DFT results

| Formula | Symmetry | Case | Theory | Surface energy [J/m²] |
|---|---|---|---|---|
| cesium tetrabromopalladate(II) (Cs$_2$PdBr$_4$) | I4/mmm | (112)-oriented surface | r2SCAN+rVV10 | 0.17 |
| OsSc$_2$Zn | Fm$\bar{3}$m | (110)-oriented surface | r2SCAN+rVV10 | 1.92 |